Simulation summary

* clean c-TaN(100) with a distorted structure, Mo atom (bonded to 5 Cl, and to N and 2 Ta of the surface) of intact adsorbed MoCl5, adsorbed at an areal density of 0.65/nm²: r2SCAN ΔSCF on r2SCAN+rVV10 geometries (remark: not checked against measurements; the thin slab distorts; the surface is metastable, as it has a lower form; may be in another magnetic state; the slab is probably too thin, so it may be 0.4 eV off; less sure for a transition metal in a compound) Mo 3d5/2 core-level shift vs. Mo bonded to 6 C in gaseous molybdenum hexacarbonyl (adsorbate-free surface work function added) -3.29 eV, initial-state part of the Mo 3d5/2 shift (relative to Mo bonded to 6 C in gaseous hexacarbonylmolybdenum, after adding the adsorbate-free surface's work function) -0.11 eV, final-state (screening) part of the Mo 3d5/2 shift (relative to Mo bonded to 6 C in gaseous hexacarbonylmolybdenum, after adding the adsorbate-free surface's work function) -3.18 eV
* hydroxylated wurtzite ZnO(10-10) bearing terminal OH, bridging OH and H2O at 3.0, 3.0 and 3.0 per nm² respectively, Mo atom (in F6Mo; bonded to 6 F, and to O of the surface) of reacted MoF6 (turned into F6MoO (with O from the slab, on Zn)), adsorbed at an areal density of 0.75/nm²: r2SCAN ΔSCF on r2SCAN+rVV10 geometries (remark: not checked against measurements; other products may be lower; less sure, as electrons probably drifted into a level that the hole pulls down; less sure for a transition metal in a compound) ΔBE(Mo 3d5/2) vs. gas-phase MoF6 (reference Mo bonded to 6 F) -5.15 eV, screening contribution to the Mo 3d5/2 binding energy shift with respect to Mo bound to 6 F atoms in gaseous MoF6 -1.96 eV
* Ge(100)-(2×1) with every dimer capped by one SH and one H, the SH groups aligned on one side of the row, Mo atom (in ClMoO2; bonded to 2 O and Cl, and to S of the surface) of the adsorbed product of the step S-H* + MoO2Cl2 → S-MoO2Cl* + HCl, adsorbed at an areal density of 0.78/nm²: PBEsol ΔSCF on r2SCAN+rVV10 geometries (remark: not checked against measurements; the product may have lower forms; less sure, as electrons probably drifted into a level that the hole pulls down; less sure for a transition metal in a compound) Mo 3d5/2 core-level shift relative to Mo bonded to 2 O and 2 Cl in gas-phase MoO2Cl2 -3.53 eV